compound & space group & case & theory & remark & result & experimental value \\
\hline
sodium rhenium iodide (Na$_{2}$ReI$_{6}$) & P$\bar{3}$1m & - & DFT (r2SCAN) & not the ground state & largest local spin magnetic moment μ$_{spin}$ 2.520 μ_B & - \\
CrAl intermetallic & Fd$\bar{3}$m & - & mBEEF & - & largest local spin magnetic moment μ$_{spin}$ 3.002 μ_B & - \\
magnesium manganese tin bromide (Mg$_{3}$MnSn$_{2}$Br$_{18}$) & P$\bar{1}$ & - & LAK & - & largest local spin magnetic moment μ$_{spin}$ 3.402 μ_B & - \\
Hf3Cr2Mn7 & C2/m & - & DFT (r2SCAN) & doubtful: the cell may not be fully relaxed & largest local spin magnetic moment μ$_{spin}$ 3.364 μ_B & - \\
zirconium chromium nitride (Zr$_{3}$Cr$_{2}$N$_{5}$) & C2/m & - & HISS & - & largest local spin magnetic moment μ$_{spin}$ 2.908 μ_B & - \\
rubidium magnesium chromium bromide (RbMgCrBr$_{6}$) & - & slab model of the (11$\bar{2}$0) surface, around 10 Å in thickness & hybrid DFT (HSE06) & - & largest local spin magnetic moment μ$_{spin}$ 3.030 μ_B & - \\
alpha-bismuth ferrite & - & - & MGGAC & - & largest local spin magnetic moment μ$_{spin}$ 4.058 μ_B & ordered moment = 3.8 μB (for Fe, approximate) \\
Cs1 F6 Mg1 Mn1 Rb1 & Pmmm & - & PBEsol+U & - & largest local spin magnetic moment μ$_{spin}$ 4.229 μ_B & - \\
iron indium gallium selenide (FeInGaSe$_{4}$) & I$\bar{4}$ & - & hybrid DFT (HSE06) & - & largest local spin magnetic moment μ$_{spin}$ 3.486 μ_B & - \\
barium strontium tantalum oxide (Ba$_{3}$SrTa$_{2}$O$_{9}$) & P$\bar{3}$m1 & carbon substituting for oxygen ($\mathrm{C_{O}}$) (6-fold site), 11.1% C-doped & r2SCAN+SOC & doubtful: differences from other cells or methods may come from unequal k-meshes, smearings or other settings & largest local spin magnetic moment μ$_{spin}$ 0.765 μ_B & - \\
rubidium silver chromium chloride (Rb$_{2}$AgCrCl$_{6}$) & R$\bar{3}$ & - & r2SCAN+rVV10 & - & largest local spin magnetic moment μ$_{spin}$ 2.851 μ_B & - \\
MnNiS2O8 & P-3m1 & - & hybrid DFT (HSE06) & - & largest local spin magnetic moment μ$_{spin}$ 4.576 μ_B & - \\
La3NiInS7 & P63 & - & DFT (LDA) & not the ground state & largest local spin magnetic moment μ$_{spin}$ 1.153 μ_B & - \\
CrWN2 & Cm & - & HSE12s & - & largest local spin magnetic moment μ$_{spin}$ 3.105 μ_B & - \\
KDP-type H$_{6}$AsNO$_{4}$ & - & tungsten substituting for arsenic ($\mathrm{W_{As}}$), substitution level 1/4 & DFT (r2SCAN) & doubtful: the cell's symmetry or starting geometry may have kept it from a lower structure & largest local spin magnetic moment μ$_{spin}$ 0.160 μ_B & - \\
NiWO4 & P21/c & (010) surface, 9.3 Å film & DFT-PBEsol & - & largest local spin magnetic moment μ$_{spin}$ 1.509 μ_B & - \\
erbium silver telluride (ErAgTe$_{2}$) & P$\bar{4}$2$_{1}$m & (100) surface plane, 3.5-Å-thick slab & hybrid DFT (HSE06) & - & largest local spin magnetic moment μ$_{spin}$ 2.888 μ_B & - \\
Y2CrMnO6 & P21/c & (010) surface, 8.5 Å film & hybrid DFT (HSE06) & not the ground state & largest local spin magnetic moment μ$_{spin}$ 3.445 μ_B & - \\
Li2MnBr4 & Cmmm & - & PBEsol+U & - & largest local spin magnetic moment μ$_{spin}$ 4.601 μ_B & - \\
MnIr2Co & P4/mmm & - & hybrid DFT (HSE06) & - & largest local spin magnetic moment μ$_{spin}$ 3.857 μ_B & - \\
strontium manganese tin oxide (Sr$_{2}$Mn$_{2}$SnO$_{8}$) & C2/m & - & HISS & - & largest local spin magnetic moment μ$_{spin}$ 2.800 μ_B & - \\
VSe2 & P-6m2 & sheet, 1 layer & r2SCAN+SOC & - & largest local spin magnetic moment μ$_{spin}$ 1.122 μ_B; largest magnitude of the atomic orbital moment μ$_{L}$ 0.009 μ_B & - \\
ReCr2O6 & P42/mnm & (100) surface, 4.5 Å film & r2SCAN+rVV10 & - & largest local spin magnetic moment μ$_{spin}$ 2.444 μ_B & - \\
cesium chromium selenide (CsCrSe$_{2}$) & R$\bar{3}$m & - & r2SCAN+rVV10 & - & largest local spin magnetic moment μ$_{spin}$ 3.160 μ_B & - \\